According to DFT (r2SCAN), monoclinic Bi$_{2}$Mo$_{3}$O$_{10}$(TeO$_{3}$)$_{2}$ (space group C2/c) has an electric field gradient (EFG) V$_{zz}$ at bismuth nuclei of 33.6 ×10²¹ V/m², an asymmetry parameter of the electric field gradient at Bi of 0.75, a magnitude of e²qQ/h at the Bi site of 343 MHz, a highest Bi NQR frequency of 54.4 MHz, an electric field gradient (EFG) V$_{zz}$ at tellurium nuclei of -52.8 ×10²¹ V/m² and an asymmetry parameter of the electric field gradient at Te of 0.52.